HSE12 run on CsK2Au3Sb2 in R-3m finished: computed lowest direct band-gap energy E_dir = 1.719 eV, median of the energy distribution of optical transitions = 3.545 eV
PBEsol run on MnP-type nickel germanide, shear strain of +3.6% between the [100] and [001] directions finished: computed band gap E_g = 0.0 eV
PET-MAD-S 1.6 (machine-learned potential) run on Ge4SSeTe2 in Fmm2 (remark: without LO-TO splitting) finished: highest Γ-point phonon frequency = 234 cm⁻¹
MS-PBEl run on CaB2S4 in Cccm finished: V/N = 19 Å³/atom